Calculated properties

grain boundary diffusion of Ru along the Σ5 (210)[001] symmetric tilt grain boundary in fcc Ir by r²SCAN (remark: this method missed its lab check) → E_m of the Ru–vacancy complex on Ir sites, ∥ [001] 1.44 eV, E_m of the Ru–vacancy complex on Ir sites, ∥ [1-20] 1.89 eV, Ru interstitial(cy) migration barrier along [001] 1.35 eV, Ru interstitial(cy) migration barrier along [1-20] 1.49 eV